First-principles data

Q: What does DFT-PBEsol give for AgCu (P4/mmm) (-2% [100] uniaxial strain)?
A: The volume is 14.0 Å³ per atom.

Task: estimate the WC result for Zn₂Si₂As₃Sb (C2).
Answer: computed smallest direct gap 0.591 eV